First-principles data

| crystal | theory | remark | refractive index | birefringence |
|---|---|---|---|---|
| natisite-type Li₂TiGeO₅ | GGA-PBE | of the electrons alone, at long wavelengths | 1.92 | 0.109 |